Calculated properties

With GFN1-xTB (tight binding), we obtain for orthorhombic TaNbMo<sub>2</sub>S<sub>8</sub> (Imm2, No. 44) (biaxially strained by -1% in the (010) plane) a density of states within about 0.4 eV of the Fermi level of 0.413 states/eV per atom, an energy relative to the unstrained cell of 1.918 meV/atom and a mean in-plane stress, positive in tension of -1.886 GPa.
Calculations on monoclinic HfZrAs<sub>2</sub>P<sub>2</sub> (Pm, No. 6) (under uniaxial strain of +2.4% in the [100] direction, other dimensions fixed) with DFT-PBE yield a density of states within about 0.4 eV of the Fermi level of 0.165 states/eV per atom, an energy relative to the unstrained cell of 6.430 meV/atom and a uniaxial stress, positive in tension of 4.784 GPa.
With DFT (LDA), we obtain for RuAgO3 (Fd-3m) (+0.5% uniaxial strain along [111]) a density of states within about 0.4 eV of the Fermi level of 0.768 states/eV per atom, an energy relative to the unstrained cell of 0.135 meV/atom and a uniaxial stress, positive in tension of 0.991 GPa.
With WC, we obtain for hexagonal TiNbVN<sub>3</sub> (P-6m2, No. 187) (P-6m2-ordered, unlike-pair fraction 0%) a density of states within about 0.4 eV of the Fermi level of 0.451 states/eV per atom.